Simulation summary

* InGaZnO4 quenched into the amorphous state at 3 K ps⁻¹, O atom (bonded to 2 In and 1 Ga at 1.86 to 2.22 Å), defect-free quenched configuration #4: r²SCAN with semicore states (remark: such values missed their lab check; a learned potential made the glass) quadrupole coupling C_Q of ¹⁷O 5.47 MHz
* reaction Cu(cyclo[CCHCHCHCH])(P(CH3)3)* → Cu(P(CH3)3)* + cyclo[CCHCHCHCH]* on Cu(111): r²SCAN+rVV10//rev-vdW-DF2 (remark: this method puts whole depositions too far uphill) reaction energy (each species adsorbed separately) 0.89 eV
* Mo(110), with half a layer of O in threefold hollows (2×1), reaction BuSH → SBu* + H* (by S-H scission, on the surface's metal atoms; BuSH = butanethiol), 1.12 nm² cell, gas at 10 Pa: transition-state theory on r²SCAN+rVV10 (remark: this method missed its lab check on sticking probabilities; with estimated vibrations) Arrhenius activation energy of the reaction from the adsorbed state (250 °C) 0.27 eV, log10 of the prefactor of the reaction from the adsorbed state in s⁻¹ (250 °C) 12.7, log10 of the rate constant of the reaction from the adsorbed state in s⁻¹ (250 °C) 10.1, log10 of the reverse rate constant in s⁻¹ (250 °C) -0.1, log10 of the reaction probability per collision (250 °C) 0.0
* amorphous indium gallium zinc oxide with an atomic ratio of In:Ga:Zn = 1:4:1, Ga atom (bonded to 4 O; 3.84 Å from the defect) at an O vacancy (charge 0; the missing O was bonded to 1 In and 2 Ga; nearest metals Ga at 1.6 Å, Ga at 1.7 Å, In at 2.0 Å, Ga at 3.0 Å and Ga at 3.3 Å): r²SCAN (remark: not checked against measurements; a learned potential made the glass; with the core hole its sign may differ) initial-state Ga 1s binding-energy shift (relative to its element's mean in the defect-free film) 0.00 eV, initial-state Ga 1s binding-energy shift (relative to the same atom without the defect) -0.02 eV
* gaseous WCl5 in the saturated vapor over solid W2Cl10, molecular crystal, P-1, Z = 1 per primitive cell, hypothetical packing taken from the Mo analogue: r²SCAN-D4//rev-vdW-DF2 (remark: the same calculation in rev-vdW-DF2 missed its lab check on differences between like compounds; melting and decomposition are ignored; the crystal's vibrations may need more k-points; the crystal's electronic state is unsure) mole fraction (at the temperature where the vapor pressure is 1 Torr) 1
* reaction AlCpI2* → AlCpI* + I* on Al-terminated Al3Ta(110): harmonic transition-state theory on rev-vdW-DF2 (remark: this method missed its lab check on barriers) log10 of the forward rate constant in s⁻¹ (200 °C) 10.0, log10 of the forward rate constant in s⁻¹ (300 °C) 10.4, log10 of the forward rate constant in s⁻¹ (400 °C) 10.7, log10 of the backward rate constant in s⁻¹ (300 °C, per site at unit coverages) 12.4, log10 of the reaction probability per collision from the gas (300 °C) 0.0
* a free-standing (111) film of 8 cation layers cut from polar orthorhombic (Pca21) HfO2, polar axis c, bare: PBEsol on r²SCAN+rVV10 geometries (remark: not checked against measurements) energy of the crystal that it was cut from relative to the bulk monoclinic (P21/c) phase 60.0 meV per cation, vacuum level at the polarization's positive face minus that at its negative face -3.34 eV
* reactant complex of the gas-phase reaction HfCpCl3 + Si(NH2)4 → Hf(NHSi(NH2)3)Cl3 + CpH, singlet; second reactant: a molecular model of an amino group; surface modeled: silicon nitride: PW6B95-D3(BJ)//ωB97X-D3(BJ) (remark: not checked against measurements) enthalpy at 298 K relative to the separated reactants -132.5 kJ/mol
* cyclo[C(CHCH2)CCCHCH](ads) → cyclo[C(CHCH)CCCHCH](ads) + H(ads) over Si-terminated NiSi2 (111): harmonic transition-state theory on RPBE//rev-vdW-DF2 log10 of the forward rate constant in s⁻¹ (200 °C) 3.6, log10 of the forward rate constant in s⁻¹ (300 °C) 5.3, log10 of the forward rate constant in s⁻¹ (400 °C) 6.6, log10 of the backward rate constant in s⁻¹ (300 °C, per site at unit coverages) 4.5
* InGaZnO4:Si (R3m, 11.1% substitution on the Zn site, [Si] = 1.4×10²¹ cm⁻³), crystalline, separate Ga and Zn layers, periodic dopants (q = 0), undoped r2SCAN cell, w/o SOC: HSE06 on r²SCAN geometries (remark: not checked against measurements) shift of the valence band edge on doping (aligned at the host's cores) -0.141 eV, spectral weight kept by the valence band edge 56 %, share of the valence band edge on Si 0.1 %, shift of the conduction band edge on doping (aligned at the host's cores) -0.356 eV, spectral weight kept by the conduction band edge 98 %, share of the conduction band edge on Si 0.7 %
* surface step WO(OH)* + H* → WO* + H2O* on the (110) face of tungsten: RPBE//rev-vdW-DF2 (remark: the saddle is only one stage's, and another may be higher; DFT didn't follow the whole path) activation barrier from the separately adsorbed reactants 2.37 eV
* OH-terminated amorphous SiO2 (4.1 OH nm⁻²), reaction Ru(tmm)(CO)3 → Ru(tmm)(CO)2* + CO (Ru(tmm)(CO)3 = tricarbonyl(trimethylenemethane)ruthenium) at a full inhibitor layer of methanesulfonic acid (bound by MeSO3H + OH* → CH3SO3* + H2O; 3.4 per nm²), less one molecule per cell,, 1.45 nm² supercell, gas pressure 10 Pa: transition-state theory on ωB97M-V//r²SCAN+rVV10 (remark: not checked against measurements; a product has no bond to the surface, and might desorb; one patch of a glass that a learned potential made; the slab has a lower form; with estimated vibrations) log10 of the net rate per site in s⁻¹, ignoring competing reactions (150 °C) -12.2, log10 of the net rate per site in s⁻¹, ignoring competing reactions (250 °C) -10.2, log10 of the net rate per site in s⁻¹, ignoring competing reactions (350 °C) -8.9